Simulation summary

HfO2(-111) (monoclinic, hydroxylated, 2.3 terminal OH nm⁻² + 2.3 bridging OH nm⁻²), surface O atom (bonded to 2 Hf, and to Hf of the adsorbate; 0.6 Å below the adsorbate-free surface's top heavy atom) beside the adsorbed product of the step O-H* + O-Hf(OH)3* → (O)2Hf(OH)2* + H2O (earlier: HfCl4 binds at O-H and loses Cl as HCl, then H2O replaces the grafted group's Cl with OH, releasing HCl (three times)), surface coverage 0.76 nm⁻²; HSE06 ΔSCF on r2SCAN+rVV10 geometries (remark: its lab check passed, but had no case like this; the product may have lower forms); O 1s binding energy (referenced to the vacuum level of the adsorbate-free surface, calibrated to one measured line) 535.59 eV; O 1s CLS relative to the substrate component 0.39 eV
bare NiSi(010), in the setting Pnma, whose b is the shortest axis, O atom (in O3Ru; bonded to Ru, and to 2 Ni of the surface) of reacted RuO4 (split into O3Ru (on Ni and Si) and O (on Si)), coverage 0.89 per nm²; RPBE ΔSCF on r2SCAN+rVV10 geometries (remark: its lab check passed, but had no case like this; the thin slab distorts; the surface is metastable, as it has a lower form; other products may be lower); O 1s core-level binding energy relative to E_F (calibrated against one experimental peak) 529.79 eV
hydroxylated β-Ga2O3(010) (5.8 terminal OH/nm², 5.8 bridging OH/nm²), surface O atom (bonded to H and Ga, and to Mo of the adsorbate; 0.4 Å below the adsorbate-free surface's top heavy atom; one of 2 alike) beside the adsorbed product of the step O-H* + MoO2Cl2 → O-MoO2Cl* + HCl, surface coverage 0.73 nm⁻²; r2SCAN ΔSCF on r2SCAN+rVV10 geometries (remark: its lab check passed, but had no case like this; the product may have lower forms); O 1s binding energy (referenced to the vacuum level of the adsorbate-free surface, calibrated to one measured line) 537.09 eV; O 1s CLS relative to the substrate component 1.35 eV; initial-state O 1s chemical shift referenced to the substrate signal 0.56 eV; ΔBE_final(O 1s) vs. substrate peak 0.79 eV
Ru(0001) with one hcp-bound O atom per four top-layer Ru atoms (2×2 periodicity), O atom (bonded to O, and to 2 Ru of the surface) of intact adsorbed O3, surface coverage 0.99 nm⁻²; RPBE ΔSCF on r2SCAN+rVV10 geometries (remark: at best metastable, as a reacted form is lower); O 1s core-level binding energy relative to E_F (calibrated against one experimental peak) 531.21 eV